Calculated properties

optB88-vdW predicts that cubic K3Bi (space group Fm-3m, #225) has a lowest zone-center optical phonon frequency (negative if imaginary) of 58.94 1/cm.

SevenNet-l3i5 (machine-learned potential) gives Ir5Co3Al8 (space group Pmmm, #47) a lowest zone-center optical phonon frequency (negative if imaginary) of 68.35 1/cm.

PET-OMat-S (machine-learned potential) predicts that VNCl (space group Cmmm, #65) has a lowest zone-center optical phonon frequency (negative if imaginary) of -427.3 1/cm.

PBEsol predicts that CuZnO2 (space group P3m1, #156) has a lowest zone-center optical phonon frequency (negative if imaginary) of 32.29 1/cm.

PET-OMat-S (machine-learned potential) predicts that Li2PdO2 (space group Immm, #71) (biaxially strained by +2% in the (100) plane) has a lowest zone-center optical phonon frequency (negative if imaginary) of 213.1 1/cm.

PBE gives alpha-CdSO4 (space group Pmn21) (-1.5% biaxial strain in the (001) plane) a lowest zone-center optical phonon frequency (negative if imaginary) of 62.44 1/cm.

SevenNet-0 (machine-learned potential) predicts that MnFe2Co (space group P3m1, #156) has a lowest zone-center optical phonon frequency (negative if imaginary) of 92.52 1/cm.

PET-OMAD-S (machine-learned potential) gives Hf5Nb2N7 (space group C2/m) a lowest zone-center optical phonon frequency (negative if imaginary) of 94.45 1/cm.

r2SCAN gives TiAl (space group P-6m2, #187) (at a pressure of 12 GPa) a lowest zone-center optical phonon frequency (negative if imaginary) of 202.8 1/cm.

PET-MAD-S 1.6 (machine-learned potential) predicts that PdZnP4 (space group Pc, #7) has a lowest zone-center optical phonon frequency (negative if imaginary) of 57.51 1/cm.

PBEsol gives B4As3Sb (space group Cm, #8) (biaxially strained by -1% in the (001) plane) a lowest zone-center optical phonon frequency (negative if imaginary) of 112.5 1/cm.

PBE gives GeSnO3 (space group Amm2, #38) a lowest zone-center optical phonon frequency (negative if imaginary) of -218.6 1/cm, an average high-frequency dielectric constant of 5.433 and an isotropically averaged refractive index n(λ → ∞) of 2.331.